With rev-vdW-DF2, we obtain for H<sub>2</sub> on the Al/Ir-terminated (110) surface of IrAl at an initial I coverage of 4.9 atoms nm⁻² (surface cell area 1.02 nm²) (remark: it may split as it lands) an intra-adsorbate H–H bond length of 0.75 angstrom.